Calculations on ordered CsI1.5Br0.5 (C2/m, no. 12) with r2SCAN+rVV10 yield a mass density of 4.61 g/cc, an E_hull (compound itself excluded from the hull) of 54 meV per atom and a cohesive energy of the solid of 2.50 eV/atom.